Computed values

monoclinic C10H10Cl4N4Zn in C2/c by r2SCAN+rVV10 -> occupation n_3d per Zn atom 10, centre of gravity of the occupied Zn 3d states with respect to the top of the valence band -5.05 eV, occupation n_2p per C atom 2.7, centre of gravity of the occupied C 2p states with respect to the top of the valence band -5.02 eV, occupation n_2p per N atom 3.9, centre of gravity of the occupied N 2p states with respect to the top of the valence band -5.08 eV